First-principles data

Q: What does PBEsol give for tetragonal AlCu<sub>5</sub>Mn in P4/mmm (remark: not the ground state)?
A: The magnetic moment per atom is 0.0 μ_B/atom.

Task: estimate the r2SCAN result for RbMnVF6 in P312.
Answer: magnetic moment per atom 0.8 μ_B/atom